Rb2Au3Sb4 in Fmmm / DFT (r2SCAN) / enthalpy of formation -0.32 eV/atom
orthorhombic Nb4GaC2 in Cmcm / r²SCAN, with independent particles / film extinction coefficient at 365 nm 2.59 / index of refraction of the film at 365 nm 3.10